Ir2GeSi (space group P21/c) was studied in DFT-r2SCAN, where its imaginary part of the dielectric constant due to interband transitions at 3 eV equals 15 and its imaginary part of the dielectric constant due to interband transitions at 5 eV equals 12. Y2Ru3Pd (space group R-3m) was studied in DFT-r2SCAN, where its ρλ figure of merit along the worst transport axis equals 110 ×10⁻¹⁶ Ω m².